{"compound": "ZrTiNbSb", "space_group": "No. 139", "method": "PBEsol+DMFT", "highest long-lived on-site d-electron moment in the paramagnetic (PM) phase [μB]": 0.133, "largest equal-time local magnetic moment of any d shell [μB]": 1.732, "effective mass enhancement": 1.120}
{"compound": "CoPt", "space_group": "No. 164", "method": "PBEsol+DMFT", "highest long-lived on-site d-electron moment in the paramagnetic (PM) phase [μB]": 1.300, "largest equal-time local magnetic moment of any d shell [μB]": 1.806, "effective mass enhancement": 2.802}